Computed values

Task: estimate the r²SCAN result for NbNF2 [Pmc21].
Answer: ΔHf -2.39 eV/atom